Task: estimate the HSE06 hybrid DFT result for the neutral point defect V_Br (2-fold site) in CaTl₂Br₄ (space group P1̄, No. 2) (35-atom cell).
Answer: computed widest band gap in the vicinity of the Fermi level 2.892 eV, computed occupied-unoccupied gap 0.834 eV, net spin magnetic moment per cell 1 μ_B and largest atomic spin magnetic moment 0.168 μ_B

Task: estimate the DFT (PBEsol) result for the neutral point defect Sᵢ in MgScS₂ (space group R3̄m, No. 166) (28-atom cell, from the pure elements).
Answer: formation energy E_f 2.00 eV

Q: What does HSE06 hybrid DFT give for the (100) facet of PtZn₃ (space group Pmmn, No. 59) (4.4 Å film)?
A: The density of electronic states g(E) within roughly 0.2 eV on either side of the Fermi level is 0.297 states/eV per atom.

Q: What does SG4 give for the (112̄0) facet of Pb₂SnSSe₂ (space group P3̄m1, No. 164) (4.2 Å film)?
A: The conduction band minimum below the vacuum level is 3.11 eV.

Q: What does r2SCAN+D3(BJ) give for the neutral point defect V_Sc (site 3 of 4) in Y₃Sc₄InN₈ (space group R3m, No. 160) (48-atom cell) (remark: doubtful: the moment doesn't fit the electron count, so bands are partly filled on this k-mesh)?
A: The net spin magnetic moment per cell is 2.125 μ_B and the largest atomic spin magnetic moment is 0.373 μ_B.

Q: What does r2SCAN+SOC give for neutral vanadium on the Ru site in V₂MoRu (space group P4/mmm, No. 123) (32-atom cell)?
A: The density of electronic states g(E) within roughly 0.4 eV on either side of the Fermi level is 0.575 states/eV per atom.

Task: estimate the SevenNet-0 (machine-learned potential) result for V₂Mo (space group I4/mmm, No. 139).
Answer: average volume per atom 14.2 Å3/atom

Task: estimate the HSE06 hybrid DFT result for the (100) facet of ordered Ni₂Ge₀.₅Si₀.₅ (space group Pmn2₁, No. 31) (5.6 Å film) (remark: doubtful: it includes the strain energy of another functional's geometry).
Answer: specific surface energy 1.97 J m-2

Q: What does HISS give for the (0001) facet of Ir₂Pt (space group P3̄m1, No. 164) (13.4 Å film)?
A: The workfunction is 5.60 eV.

Q: What does r2SCAN meta-GGA give for CdHg2S3 (space group Cc)?
A: The formation enthalpy is -0.42 eV/atom.

Q: What does vdW-DF-cx give for a (100)-oriented film of AuCu₂Zn (about 8 Å thick, with Pd for the outermost Au)?
A: The workfunction is 4.32 eV.

Q: What does PET-MAD-S 1.6 (machine-learned potential) give for La₂Pt₃HfGe₄ (space group P4̄m2, No. 115)?
A: The formation enthalpy is -1.01 eV/atom.